Simulation summary

Compound & Space group & System & Theory & Result \\
\hline
ordered Al$_{0.25}$In$_{0.75}$ & I4/mmm & - & DFT (r2SCAN) & mean atomic volume 24.0 Å^3/atom \\
D022-TiGa$_3$ & - & -0.5% biaxial strain in the (001) plane & DFT (PBEsol) & electron-phonon resistivity at 300 K 11.1 μΩ-cm \\